Calculated properties

Compound & Space group & Case & Theory & N(E) within ~0.2 eV of E_F [states/eV per atom] \\
\hline
Ti2BiAlO6 & P4/mmm & at 7.5 GPa & DFT (PBEsol) & 0.126 \\